Relaxed structures from a DFT study of these cases:
- bis(acetylacetonato)dioxomolybdenum adsorbed on a full inhibitor layer of (dimethylamino)trimethylsilane (bound by SiMe3(NMe2) → SiC5H14N* + ½ H2; 2.0 per nm²) on bare W(110)
- the reaction MoO2(acac)2 → MoO(acac)2* + O* (MoO2(acac)2 = bis(acetylacetonato)dioxomolybdenum) at a full inhibitor layer of (dimethylamino)trimethylsilane (bound by SiMe3(NMe2) → SiC5H14N* + ½ H2; 2.0 per nm²) on bare W(110)
- the reaction MoO2(acac)2 → C10H13MoO6* + H* (by C-H scission; MoO2(acac)2 = bis(acetylacetonato)dioxomolybdenum) at a full inhibitor layer of (dimethylamino)trimethylsilane (bound by SiMe3(NMe2) → SiC5H14N* + ½ H2; 2.0 per nm²) on bare W(110)
- bis(acetylacetonato)dioxomolybdenum adsorbed on a full inhibitor layer of (dimethylamino)trimethylsilane (bound by SiMe3(NMe2) → SiC5H14N* + ½ H2; 2.0 per nm²), less one molecule per cell, on bare W(110)
- the reaction MoO2(acac)2 → C10H13MoO6* + H* (by C-H scission; MoO2(acac)2 = bis(acetylacetonato)dioxomolybdenum) at a full inhibitor layer of (dimethylamino)trimethylsilane (bound by SiMe3(NMe2) → SiC5H14N* + ½ H2; 2.0 per nm²), less one molecule per cell, on bare W(110)

They can include metastable forms and reference structures, such as a clean host or a free molecule. Learned potentials proposed many of the starting structures, and made any amorphous part.

A slab (C25H56MoN3O6Si3W84), relaxed in r2SCAN+rVV10 with the first 42 atoms held:
178
Lattice="12.9382 0 0 -5.9863 11.47 0 0 0 30" pbc="T T F"
W 3.862 0.273 6
W 11.586 0.819 6
W 6.373 1.365 6
W 1.159 1.912 6
W 8.883 2.458 6
W 3.669 3.004 6
W -1.545 3.55 6
W 6.179 4.096 6
W 0.965 4.643 6
W 8.69 5.189 6
W 3.476 5.735 6
W -1.738 6.281 6
W 5.986 6.827 6
W 0.772 7.374 6
W 8.497 7.92 6
W 3.283 8.466 6
W -1.931 9.012 6
W 5.793 9.558 6
W 0.579 10.104 6
W -4.635 10.651 6
W 3.09 11.197 6
W 0 0 8.235
W 7.724 0.546 8.235
W 2.51 1.092 8.235
W 10.235 1.639 8.235
W 5.021 2.185 8.235
W -0.193 2.731 8.235
W 7.531 3.277 8.235
W 2.317 3.823 8.235
W 10.042 4.37 8.235
W 4.828 4.916 8.235
W -0.386 5.462 8.235
W 7.338 6.008 8.235
W 2.124 6.554 8.235
W -3.09 7.101 8.235
W 4.635 7.647 8.235
W -0.579 8.193 8.235
W 7.145 8.739 8.235
W 1.931 9.285 8.235
W -3.283 9.832 8.235
W 4.441 10.378 8.235
W -0.772 10.924 8.235
W 8.478 7.925 10.443
W 5.792 9.546 10.439
W 3.857 0.272 10.488
W 11.587 0.804 10.457
W 6.369 1.375 10.464
W 1.163 1.908 10.477
W 8.877 2.462 10.479
W 3.668 3 10.503
W -1.559 3.555 10.474
W 6.18 4.101 10.483
W 0.983 4.633 10.465
W 8.679 5.196 10.482
W 3.472 5.711 10.463
W -1.735 6.282 10.482
W 5.964 6.812 10.463
W 0.765 7.363 10.498
W 3.276 8.466 10.479
W -1.941 9.001 10.479
W 0.578 10.115 10.493
W -4.624 10.662 10.486
W 3.085 11.209 10.466
W 10.279 1.648 12.613
W 5.071 2.206 12.617
W -0.191 2.636 12.61
W 2.315 3.857 12.649
W -0.418 5.433 12.638
W 7.363 5.98 12.642
W 4.627 7.656 12.564
W 7.147 8.71 12.578
W 1.956 9.337 12.646
W -3.266 9.805 12.649
W -0.736 10.941 12.581
W 6.925 11.422 12.592
W 7.784 0.557 12.717
W 7.521 3.285 12.671
W 2.06 6.538 12.68
W -3.096 7.133 12.66
W 4.405 10.346 12.652
W 2.538 1.058 12.801
W 10.063 4.357 12.759
W 4.789 4.91 12.766
W -0.56 8.16 12.837
O 1.23 7.971 13.897
C 9.488 0.396 14.348
O -1.568 4.661 14.275
C 1.233 2.765 14.443
H 10.303 1.216 14.528
C 7.819 4.689 14.501
H 4.123 10.898 14.55
H 0.15 3.06 14.631
Mo -1.714 6.584 14.717
H 1.732 3.7 14.809
H 7.389 3.677 14.77
H -2.682 9.785 14.771
H 6.466 11.194 14.931
N 2.684 0.328 15.032
H 8.805 4.747 14.989
H 6.482 8.149 15.02
H -4.482 10.031 14.986
N 4.99 5.296 15.125
H 4.353 7.328 15.058
H -1.243 11.468 15.183
H 4.269 1.691 15.307
C -3.49 10.36 15.287
H 3.062 6.146 15.355
H 3.612 3.739 15.459
C 3.994 0.681 15.593
Si 6.707 5.702 15.637
C 4.105 6.392 15.573
H 6.576 1.192 15.676
Si 1.366 1.357 15.657
H 5.308 3.289 15.675
C -0.153 0.302 15.813
C 4.573 4.075 15.846
C 6.959 7.538 15.798
H 8.034 7.726 15.811
O -1.228 8.256 15.848
O 0.157 5.782 15.856
H 2.898 9.294 15.914
H 0.732 10.927 15.944
H 11.934 0.915 16.112
H 9.058 3.033 16.128
Si 8.89 0.576 16.164
C 7.053 0.434 16.3
H -3.354 10.086 16.336
O -2.871 6.318 16.533
H 6.978 11.032 16.601
H 3.995 0.59 16.685
H 4.211 6.567 16.653
H 4.465 8.947 16.663
C 9.426 2.244 16.785
H 10.51 2.356 16.828
H 6.579 7.872 16.77
C 3.496 9.439 16.82
H 4.49 4.257 16.923
C 0.654 6.26 16.913
H 2.121 4.705 16.964
C -0.643 8.371 16.985
N 3.685 10.843 17.113
H -0.869 10.474 17.244
H 6.742 0.562 17.342
H -1.376 4.451 17.267
C 1.769 1.878 17.408
H 6.898 3.954 17.446
C 6.918 5.043 17.38
H 2.655 2.507 17.506
C 0.287 7.476 17.502
C 1.654 5.407 17.649
H 2.978 8.916 17.638
H 0.92 2.431 17.82
H 9.024 2.431 17.784
H 7.88 5.394 17.759
C -2.676 6.087 17.781
C -1.017 9.561 17.81
O -4.191 8.745 17.87
H 1.911 0.986 18.027
C -1.863 4.863 18.148
H 6.151 5.444 18.051
H -2.079 9.49 18.055
H 2.414 6.005 18.154
H 5.419 10.539 18.265
C 4.453 11.059 18.317
H 1.129 4.825 18.411
H 10.639 0.65 18.471
H 0.736 7.725 18.454
H 10.414 4.105 18.573
H -0.432 9.612 18.727
C -3.218 6.801 18.844
C -3.976 8.012 18.847
H -1.121 5.11 18.908
H 3.927 10.681 19.208
H -3.033 6.367 19.822
H 7.747 9.281 20.081
C 8.427 8.44 20.206
H 7.916 7.619 20.714
H -3.683 8.748 20.851

A slab (C15H42N3Si3W84), relaxed in r2SCAN+rVV10 with the first 42 atoms held:
147
Lattice="12.9382 0 0 -5.9863 11.47 0 0 0 25" pbc="T T F"
W 3.862 0.273 6
W 11.586 0.819 6
W 6.373 1.365 6
W 1.159 1.912 6
W 8.883 2.458 6
W 3.669 3.004 6
W -1.545 3.55 6
W 6.179 4.096 6
W 0.965 4.643 6
W 8.69 5.189 6
W 3.476 5.735 6
W -1.738 6.281 6
W 5.986 6.827 6
W 0.772 7.374 6
W 8.497 7.92 6
W 3.283 8.466 6
W -1.931 9.012 6
W 5.793 9.558 6
W 0.579 10.104 6
W -4.635 10.651 6
W 3.09 11.197 6
W 0 0 8.235
W 7.724 0.546 8.235
W 2.51 1.092 8.235
W 10.235 1.639 8.235
W 5.021 2.185 8.235
W -0.193 2.731 8.235
W 7.531 3.277 8.235
W 2.317 3.823 8.235
W 10.042 4.37 8.235
W 4.828 4.916 8.235
W -0.386 5.462 8.235
W 7.338 6.008 8.235
W 2.124 6.554 8.235
W -3.09 7.101 8.235
W 4.635 7.647 8.235
W -0.579 8.193 8.235
W 7.145 8.739 8.235
W 1.931 9.285 8.235
W -3.283 9.832 8.235
W 4.441 10.378 8.235
W -0.772 10.924 8.235
W 5.798 9.547 10.442
W 3.853 0.275 10.487
W 11.587 0.813 10.475
W 6.363 1.37 10.464
W 1.167 1.915 10.481
W 8.878 2.45 10.476
W 3.664 2.999 10.509
W -1.554 3.554 10.46
W 6.18 4.102 10.481
W 0.968 4.639 10.476
W 8.69 5.186 10.471
W 3.478 5.725 10.465
W -1.732 6.281 10.473
W 5.969 6.813 10.461
W 0.774 7.375 10.469
W 8.492 7.915 10.457
W 3.281 8.473 10.473
W -1.935 9.015 10.47
W 0.58 10.117 10.486
W -4.629 10.67 10.484
W 3.083 11.202 10.484
W 10.277 1.674 12.641
W 5.068 2.177 12.621
W -0.207 2.704 12.647
W 7.522 3.247 12.641
W -0.401 5.494 12.618
W 7.397 6.009 12.62
W 2.107 6.547 12.632
W -3.051 7.122 12.625
W 4.608 7.657 12.586
W -0.574 8.209 12.649
W 7.13 8.729 12.597
W 1.902 9.239 12.641
W -3.292 9.797 12.613
W -0.744 10.928 12.609
W 6.924 11.443 12.593
W 7.785 0.542 12.738
W 2.347 3.864 12.653
W 10.051 4.398 12.659
W 4.415 10.351 12.666
W 4.842 4.913 12.782
W 2.506 1.073 12.858
C 9.465 0.361 14.366
C 1.384 2.723 14.398
C 8.041 4.687 14.389
H 10.247 1.202 14.564
H 0.275 3.023 14.569
H 4.15 10.892 14.558
H 7.663 3.638 14.66
H 1.879 3.681 14.746
H 9.072 4.724 14.822
H -3.031 9.613 14.987
N 2.651 0.229 15.215
N 5.184 5.155 15.171
H 6.585 8.096 15.225
H -4.737 10.104 15.224
H -1.313 11.151 15.25
H 12.397 0.028 15.279
H 4.437 7.139 15.28
H 4.383 1.4 15.511
H 5.573 3.105 15.514
H 3.864 3.553 15.465
C -3.713 10.31 15.517
Si 6.907 5.605 15.595
H 3.236 5.877 15.556
C 4.012 0.405 15.735
C 4.271 6.167 15.749
H 6.494 0.888 15.827
Si 1.489 1.456 15.762
C 4.848 3.866 15.811
H 8.212 7.655 15.753
H 3.211 9.171 15.796
C 7.149 7.439 15.894
H 0.777 10.63 16.026
C -0.14 0.635 16.099
Si 8.872 0.442 16.187
H 8.905 2.899 16.204
H 12.053 1.405 16.309
C 7.055 0.146 16.397
H -3.584 10.092 16.587
H 4.045 0.231 16.82
H 4.424 6.261 16.835
C 3.57 9.331 16.818
C 9.303 2.126 16.862
H 10.379 2.295 16.932
H 4.84 3.956 16.905
H 6.882 7.679 16.931
H 4.508 8.773 16.924
H 6.884 11.462 16.981
N 3.795 10.738 17.079
C 7.227 4.912 17.318
C 2.043 2.212 17.384
H 3.045 2.637 17.362
H 7.146 3.829 17.393
H 6.784 0.22 17.455
H 2.834 8.885 17.509
H 8.244 5.188 17.613
H 1.351 3.014 17.657
H 8.873 2.278 17.855
H 6.546 5.36 18.048
H 2.012 1.466 18.182
C 4.277 10.969 18.421
H 10.51 0.548 18.575
H 5.187 10.382 18.603
H 3.545 10.673 19.191

A slab (C20H42MoN2O6Si2W84), relaxed in r2SCAN+rVV10 with the first 42 atoms held:
157
Lattice="12.9382 0 0 -5.9863 11.47 0 0 0 27.5" pbc="T T F"
W 3.862 0.273 6
W 11.586 0.819 6
W 6.373 1.365 6
W 1.159 1.912 6
W 8.883 2.458 6
W 3.669 3.004 6
W -1.545 3.55 6
W 6.179 4.096 6
W 0.965 4.643 6
W 8.69 5.189 6
W 3.476 5.735 6
W -1.738 6.281 6
W 5.986 6.827 6
W 0.772 7.374 6
W 8.497 7.92 6
W 3.283 8.466 6
W -1.931 9.012 6
W 5.793 9.558 6
W 0.579 10.104 6
W -4.635 10.651 6
W 3.09 11.197 6
W 0 0 8.235
W 7.724 0.546 8.235
W 2.51 1.092 8.235
W 10.235 1.639 8.235
W 5.021 2.185 8.235
W -0.193 2.731 8.235
W 7.531 3.277 8.235
W 2.317 3.823 8.235
W 10.042 4.37 8.235
W 4.828 4.916 8.235
W -0.386 5.462 8.235
W 7.338 6.008 8.235
W 2.124 6.554 8.235
W -3.09 7.101 8.235
W 4.635 7.647 8.235
W -0.579 8.193 8.235
W 7.145 8.739 8.235
W 1.931 9.285 8.235
W -3.283 9.832 8.235
W 4.441 10.378 8.235
W -0.772 10.924 8.235
W -1.574 3.561 10.44
W 3.875 0.282 10.476
W 11.581 0.812 10.493
W 6.37 1.378 10.48
W 1.178 1.909 10.48
W 8.881 2.462 10.499
W 3.658 2.992 10.51
W 6.179 4.096 10.487
W 0.953 4.647 10.465
W 8.675 5.183 10.48
W 3.467 5.71 10.466
W -1.75 6.267 10.482
W 5.985 6.823 10.465
W 0.782 7.389 10.463
W 8.49 7.902 10.478
W 3.285 8.466 10.468
W -1.934 9.01 10.453
W 5.811 9.556 10.462
W 0.583 10.113 10.483
W -4.632 10.654 10.458
W 3.074 11.189 10.486
W -0.221 2.766 12.561
W 4.825 4.932 12.594
W -0.374 5.515 12.648
W 2.127 6.516 12.589
W -3.102 7.094 12.615
W 4.618 7.643 12.592
W -0.601 8.177 12.598
W 7.135 8.784 12.609
W -3.292 9.825 12.6
W 4.404 10.282 12.628
W -0.736 10.897 12.6
W -0.005 0.01 12.698
W 7.768 0.476 12.688
W 2.577 1.003 12.705
W 10.218 1.57 12.676
W 5.04 2.177 12.734
W 7.584 3.247 12.657
W 7.319 6.032 12.728
W 2.314 3.84 12.806
W 10.011 4.37 12.783
W 1.879 9.211 12.801
O 12.009 1.438 13.958
O -1.127 4.198 13.98
C 9.448 0.163 14.375
H 4.394 10.903 14.48
C 3.331 2.058 14.629
H 5.566 2.577 14.702
H 7.903 3.318 14.734
C 8.937 3.797 14.677
O 2.413 3.156 14.756
H 9.904 0.997 14.953
Mo 0.312 2.931 15.029
C 2.824 0.741 15.075
H 5.181 5.876 15.121
N 7.275 6.186 15.111
H -2.594 7.239 15.059
N 1.857 9.122 15.149
H -2.387 11.456 15.138
H 9.556 3.066 15.212
H 6.317 8.062 15.236
H 8.088 8.139 15.183
C 4.62 2.454 15.32
H 2.279 7.054 15.302
H 3.713 8.1 15.314
H -0.2 9.64 15.345
H 0.148 7.905 15.372
H 6.158 4.447 15.503
C 7.241 7.582 15.587
H 6.261 0.34 15.739
Si 8.755 5.326 15.717
C 6.076 5.518 15.654
C 2.688 8.003 15.669
C 0.499 8.889 15.708
Si 2.486 10.748 15.699
H 4.45 3.43 15.772
C 1.757 0.528 15.948
H -1.823 5.924 15.928
C -2.746 6.511 15.87
H 4.893 1.736 16.089
O 0.825 4.499 16.243
O 0.888 1.418 16.254
O -1.349 2.734 16.268
H -3.659 9.949 16.303
H 7.531 10.27 16.257
C 7.104 0.304 16.426
H 7.466 1.331 16.546
C -4.437 10.659 16.581
H 5.956 5.723 16.726
H 7.261 7.63 16.687
H 4.554 9.769 16.718
H -2.852 7.082 16.8
H 2.674 7.988 16.765
H 0.523 8.901 16.808
C 3.732 10.401 17.061
C 0.437 4.729 17.441
H 0.786 11.407 17.401
H 4.168 11.353 17.366
C -1.386 3.062 17.504
C 8.399 4.876 17.516
H 7.729 4.022 17.636
H 0.802 6.8 17.744
H -4.473 10.769 17.668
H 9.65 2.122 17.771
H 2.222 5.781 17.932
H 3.286 9.936 17.944
H 9.345 4.64 18.006
C -0.575 4.03 18.099
H 7.967 5.723 18.059
C 1.153 5.844 18.14
C 10.556 2.322 18.345
H 10.995 1.36 18.626
H -0.76 4.269 19.138
H 0.978 5.829 19.214
H 10.303 2.859 19.257

A slab (C20H42MoN2O6Si2W84, net moment 1.7 μB), relaxed in r2SCAN+rVV10 with the first 42 atoms held:
157
Lattice="12.9382 0 0 -5.9863 11.47 0 0 0 27.5" pbc="T T F"
W 3.862 0.273 6
W 11.586 0.819 6
W 6.373 1.365 6
W 1.159 1.912 6
W 8.883 2.458 6
W 3.669 3.004 6
W -1.545 3.55 6
W 6.179 4.096 6
W 0.965 4.643 6
W 8.69 5.189 6
W 3.476 5.735 6
W -1.738 6.281 6
W 5.986 6.827 6
W 0.772 7.374 6
W 8.497 7.92 6
W 3.283 8.466 6
W -1.931 9.012 6
W 5.793 9.558 6
W 0.579 10.104 6
W -4.635 10.651 6
W 3.09 11.197 6
W 0 0 8.235
W 7.724 0.546 8.235
W 2.51 1.092 8.235
W 10.235 1.639 8.235
W 5.021 2.185 8.235
W -0.193 2.731 8.235
W 7.531 3.277 8.235
W 2.317 3.823 8.235
W 10.042 4.37 8.235
W 4.828 4.916 8.235
W -0.386 5.462 8.235
W 7.338 6.008 8.235
W 2.124 6.554 8.235
W -3.09 7.101 8.235
W 4.635 7.647 8.235
W -0.579 8.193 8.235
W 7.145 8.739 8.235
W 1.931 9.285 8.235
W -3.283 9.832 8.235
W 4.441 10.378 8.235
W -0.772 10.924 8.235
W 3.879 0.276 10.472
W 11.585 0.817 10.494
W 6.368 1.377 10.48
W 1.179 1.909 10.472
W 8.884 2.462 10.503
W 3.66 2.993 10.498
W -1.57 3.558 10.458
W 6.177 4.097 10.484
W 0.957 4.646 10.464
W 8.672 5.182 10.477
W 3.464 5.711 10.466
W -1.753 6.263 10.48
W 5.982 6.823 10.463
W 0.781 7.388 10.466
W 8.487 7.902 10.476
W 3.283 8.468 10.469
W -1.935 9.01 10.454
W 5.809 9.555 10.46
W 0.584 10.112 10.485
W -4.632 10.652 10.454
W 3.074 11.191 10.488
W -0.19 2.773 12.59
W 4.815 4.928 12.589
W -0.375 5.513 12.645
W 2.12 6.516 12.594
W -3.11 7.094 12.614
W 4.61 7.644 12.593
W -0.606 8.178 12.598
W 7.126 8.78 12.606
W -3.293 9.823 12.591
W 4.405 10.285 12.631
W -0.738 10.895 12.605
W 12.931 0.009 12.679
W 7.771 0.478 12.689
W 2.556 1.03 12.671
W 10.229 1.569 12.685
W 5.044 2.175 12.714
W 7.574 3.246 12.657
W 7.317 6.037 12.721
W 2.306 3.819 12.797
W 9.998 4.381 12.783
W 1.871 9.209 12.806
O 12.044 1.461 13.982
O -1.175 4.208 13.983
C 9.453 0.167 14.373
H 4.381 10.887 14.488
C 3.18 2.128 14.645
H 5.434 2.566 14.729
H 7.867 3.315 14.725
C 8.905 3.785 14.67
O 2.291 3.239 14.783
H 9.921 0.995 14.95
H 3.377 0.03 15.074
C 2.633 0.82 15.058
H 5.147 5.867 15.088
N 7.243 6.17 15.101
H -2.63 7.224 15.077
Mo 0.152 3.033 15.187
H 9.51 3.048 15.212
H 6.279 8.044 15.23
H 8.051 8.125 15.185
N 1.833 9.153 15.161
C 4.488 2.456 15.341
H 2.227 7.081 15.336
H -0.22 9.698 15.337
H 0.106 7.959 15.383
H 3.675 8.109 15.355
H 6.115 4.429 15.464
C 6.036 5.499 15.626
C 7.203 7.565 15.583
H 6.26 0.417 15.717
Si 8.718 5.309 15.718
C 2.645 8.028 15.7
C 0.468 8.941 15.711
Si 2.47 10.78 15.7
H 4.362 3.425 15.824
C -2.786 6.495 15.887
C 1.593 0.611 15.966
H -1.862 5.912 15.952
H 4.732 1.705 16.091
H 7.335 10.354 16.112
H -3.868 10.005 16.228
C 7.098 0.363 16.41
O 0.797 1.525 16.389
O 11.42 2.772 16.391
O 0.701 4.589 16.402
H 7.481 1.382 16.529
C -4.648 10.712 16.512
H 5.905 5.696 16.698
H 7.218 7.609 16.683
H 4.514 9.778 16.744
H -2.902 7.065 16.816
H 2.618 8.022 16.797
H 0.484 8.964 16.811
C 3.711 10.442 17.069
H 4.174 11.393 17.339
H 6.753 0.006 17.384
C 8.335 4.858 17.51
C -1.542 3.104 17.63
H 7.671 3.998 17.62
C 0.264 4.816 17.583
H -4.741 10.762 17.599
H 9.526 2.11 17.929
H 0.575 6.899 17.851
H 9.272 4.634 18.022
H 7.884 5.702 18.041
H 3.258 10.019 17.969
H 2 5.914 18.147
C -0.748 4.091 18.219
C 0.92 5.96 18.293
C 10.435 2.336 18.487
H 10.905 1.386 18.76
H -0.946 4.326 19.257
H 10.183 2.866 19.403
H 0.687 5.97 19.356

A slab (C20H42MoN2O6Si2W84), relaxed in r2SCAN+rVV10 with the first 42 atoms held:
157
Lattice="12.9382 0 0 -5.9863 11.47 0 0 0 27.5" pbc="T T F"
W 3.862 0.273 6
W 11.586 0.819 6
W 6.373 1.365 6
W 1.159 1.912 6
W 8.883 2.458 6
W 3.669 3.004 6
W -1.545 3.55 6
W 6.179 4.096 6
W 0.965 4.643 6
W 8.69 5.189 6
W 3.476 5.735 6
W -1.738 6.281 6
W 5.986 6.827 6
W 0.772 7.374 6
W 8.497 7.92 6
W 3.283 8.466 6
W -1.931 9.012 6
W 5.793 9.558 6
W 0.579 10.104 6
W -4.635 10.651 6
W 3.09 11.197 6
W 0 0 8.235
W 7.724 0.546 8.235
W 2.51 1.092 8.235
W 10.235 1.639 8.235
W 5.021 2.185 8.235
W -0.193 2.731 8.235
W 7.531 3.277 8.235
W 2.317 3.823 8.235
W 10.042 4.37 8.235
W 4.828 4.916 8.235
W -0.386 5.462 8.235
W 7.338 6.008 8.235
W 2.124 6.554 8.235
W -3.09 7.101 8.235
W 4.635 7.647 8.235
W -0.579 8.193 8.235
W 7.145 8.739 8.235
W 1.931 9.285 8.235
W -3.283 9.832 8.235
W 4.441 10.378 8.235
W -0.772 10.924 8.235
W -1.575 3.561 10.436
W 3.876 0.286 10.479
W 11.579 0.811 10.491
W 6.381 1.37 10.456
W 1.174 1.905 10.476
W 8.882 2.465 10.501
W 3.657 2.99 10.502
W 6.176 4.092 10.499
W 0.95 4.647 10.463
W 8.675 5.185 10.477
W 3.469 5.705 10.474
W -1.751 6.268 10.48
W 5.984 6.818 10.472
W 0.784 7.389 10.462
W 8.489 7.904 10.479
W 3.286 8.462 10.466
W -1.934 9.012 10.452
W 5.812 9.554 10.465
W 0.582 10.114 10.481
W -4.632 10.656 10.463
W 3.079 11.182 10.479
W -0.227 2.77 12.561
W 4.837 4.933 12.63
W -0.378 5.522 12.639
W 2.125 6.522 12.591
W -3.097 7.101 12.611
W 4.616 7.638 12.598
W -0.603 8.183 12.594
W 7.135 8.786 12.612
W -3.299 9.824 12.602
W 4.396 10.285 12.627
W -0.763 10.909 12.593
W 12.929 0.005 12.705
W 7.777 0.452 12.686
W 2.568 1.014 12.728
W 10.232 1.564 12.671
W 7.613 3.276 12.667
W 7.327 6.031 12.736
W 5.02 2.218 12.77
W 2.303 3.834 12.763
W 10.016 4.369 12.785
W 1.871 9.21 12.795
H 6.812 1.856 13.664
O 12.003 1.438 13.959
O -1.123 4.204 13.978
C 9.434 0.164 14.385
H 4.36 10.89 14.498
C 3.327 2.23 14.673
C 8.953 3.844 14.701
O 2.384 3.27 14.771
H 7.893 3.454 14.776
C 4.69 2.72 14.888
H 9.889 0.999 14.961
Mo 0.303 2.927 15.024
H -2.506 7.274 15.011
C 2.943 0.903 15.119
N 7.35 6.257 15.137
H 8.191 8.201 15.137
N 1.825 9.129 15.138
H 3.761 0.196 15.166
H 9.541 3.085 15.232
H 4.614 3.75 15.224
H 5.259 5.962 15.208
H 6.417 8.149 15.226
H 2.264 7.063 15.292
H 3.689 8.123 15.323
H -0.238 9.631 15.316
H 0.125 7.898 15.358
H 5.293 2.137 15.581
C 7.344 7.667 15.571
H 6.173 0.351 15.746
H 6.232 4.546 15.654
Si 8.83 5.389 15.728
C 6.161 5.626 15.74
C 2.66 8.016 15.666
C 0.466 8.887 15.688
Si 2.431 10.763 15.692
C -2.66 6.563 15.838
C 1.854 0.595 15.935
H -1.741 5.971 15.901
O 0.928 1.427 16.241
O 0.756 4.526 16.229
H -3.497 10.02 16.173
O -1.349 2.694 16.271
H -5.251 10.302 16.282
C 7.041 0.325 16.404
H 7.404 1.353 16.503
C -4.266 10.702 16.536
H 7.383 7.747 16.668
H 6.066 5.891 16.8
H -2.757 7.155 16.755
H 2.633 7.997 16.761
H 0.481 8.908 16.788
H 4.484 9.807 16.763
C 3.639 10.417 17.088
C 0.381 4.739 17.434
H 0.749 11.444 17.393
H 4.043 11.371 17.426
C -1.402 3.034 17.503
C 8.51 4.967 17.539
H -4.21 10.778 17.626
H 7.834 4.123 17.688
H 0.723 6.815 17.72
H 9.625 2.114 17.759
H 2.151 5.811 17.929
H 3.172 9.929 17.948
H 9.465 4.728 18.012
C -0.606 4.014 18.1
H 8.101 5.828 18.077
C 1.08 5.866 18.128
C 10.529 2.305 18.338
H 10.956 1.339 18.624
H -0.794 4.251 19.138
H 10.275 2.847 19.247
H 0.897 5.859 19.201

A slab (C20H42MoN2O6Si2W84, net moment 1.9 μB), relaxed in r2SCAN+rVV10 with the first 42 atoms held:
157
Lattice="12.9382 0 0 -5.9863 11.47 0 0 0 27.5" pbc="T T F"
W 3.862 0.273 6
W 11.586 0.819 6
W 6.373 1.365 6
W 1.159 1.912 6
W 8.883 2.458 6
W 3.669 3.004 6
W -1.545 3.55 6
W 6.179 4.096 6
W 0.965 4.643 6
W 8.69 5.189 6
W 3.476 5.735 6
W -1.738 6.281 6
W 5.986 6.827 6
W 0.772 7.374 6
W 8.497 7.92 6
W 3.283 8.466 6
W -1.931 9.012 6
W 5.793 9.558 6
W 0.579 10.104 6
W -4.635 10.651 6
W 3.09 11.197 6
W 0 0 8.235
W 7.724 0.546 8.235
W 2.51 1.092 8.235
W 10.235 1.639 8.235
W 5.021 2.185 8.235
W -0.193 2.731 8.235
W 7.531 3.277 8.235
W 2.317 3.823 8.235
W 10.042 4.37 8.235
W 4.828 4.916 8.235
W -0.386 5.462 8.235
W 7.338 6.008 8.235
W 2.124 6.554 8.235
W -3.09 7.101 8.235
W 4.635 7.647 8.235
W -0.579 8.193 8.235
W 7.145 8.739 8.235
W 1.931 9.285 8.235
W -3.283 9.832 8.235
W 4.441 10.378 8.235
W -0.772 10.924 8.235
W 6.388 1.362 10.442
W 3.877 0.276 10.476
W 11.583 0.816 10.496
W 1.174 1.901 10.466
W 8.887 2.467 10.503
W 3.663 2.992 10.485
W -1.572 3.558 10.454
W 6.175 4.101 10.5
W 0.948 4.646 10.454
W 8.669 5.186 10.477
W 3.467 5.708 10.481
W -1.755 6.265 10.477
W 5.974 6.811 10.485
W 0.782 7.39 10.464
W 8.485 7.906 10.476
W 3.286 8.462 10.47
W -1.936 9.013 10.452
W 5.809 9.551 10.467
W 0.583 10.111 10.481
W -4.63 10.658 10.466
W 3.082 11.181 10.48
W -0.203 2.774 12.603
W -0.379 5.523 12.626
W 2.118 6.535 12.595
W -3.11 7.108 12.602
W 4.606 7.625 12.614
W -0.618 8.185 12.593
W 7.122 8.778 12.613
W -3.301 9.828 12.602
W 4.391 10.285 12.628
W -0.77 10.908 12.605
W -0.003 0.012 12.695
W 7.772 0.462 12.681
W 2.546 1.054 12.716
W 10.243 1.56 12.679
W 5.057 2.176 12.669
W 7.617 3.279 12.669
W 2.244 3.813 12.714
W 4.841 4.896 12.678
W 7.323 6.033 12.748
W 10.005 4.389 12.793
W 1.858 9.212 12.802
H 6.805 1.864 13.669
O 12.018 1.47 13.99
O -1.172 4.221 13.989
C 9.424 0.17 14.372
H 4.317 10.864 14.508
C 3.174 2.56 14.609
C 4.541 3.156 14.579
C 8.922 3.855 14.71
H 4.378 4.256 14.724
O 2.183 3.514 14.79
H 7.85 3.498 14.78
H 9.894 1.002 14.941
H 3.833 0.588 15.127
C 2.954 1.218 15.103
H -2.472 7.237 15.067
H 8.335 8.213 15.141
Mo 0.1 3.021 15.221
H 9.483 3.079 15.243
N 7.38 6.317 15.172
H 6.558 8.263 15.193
N 1.756 9.192 15.153
H 5.28 6.189 15.32
H 2.139 7.122 15.35
H 0.014 8.016 15.346
H -0.294 9.76 15.302
H 5.212 2.837 15.385
H 3.59 8.144 15.393
C 7.453 7.738 15.567
H 6.163 0.56 15.688
H 6.142 4.699 15.741
C 2.553 8.069 15.717
C 0.381 8.994 15.68
Si 2.376 10.831 15.682
Si 8.827 5.392 15.756
C 6.166 5.782 15.82
C 1.905 0.784 15.923
H -1.724 5.912 15.934
C -2.63 6.523 15.888
H -3.244 10.269 16.063
H -5.013 10.377 16.218
O 0.911 1.504 16.301
C 7.013 0.458 16.364
H 7.444 1.458 16.492
O 11.408 2.646 16.461
O 0.576 4.592 16.453
C -4.066 10.86 16.47
H 7.47 7.844 16.662
H -2.71 7.102 16.815
H 2.502 8.068 16.812
H 0.382 9.012 16.781
H 4.372 9.817 16.802
H 6.135 6.056 16.882
C 3.569 10.497 17.094
H 6.664 0.113 17.341
H 4.037 11.443 17.362
C 0.145 4.796 17.638
C 8.475 4.956 17.557
H -3.996 10.899 17.561
C 11.352 3.009 17.69
H 7.761 4.141 17.69
H 0.389 6.892 17.85
H 9.455 2.069 17.982
H 9.414 4.674 18.037
H 3.084 10.093 17.987
H 8.097 5.828 18.101
H 1.83 5.958 18.224
C -0.827 4.024 18.279
C 0.745 5.978 18.335
C 10.368 2.267 18.544
H 10.804 1.304 18.824
H -1.045 4.262 19.312
H 0.478 6.014 19.39
H 10.124 2.81 19.455
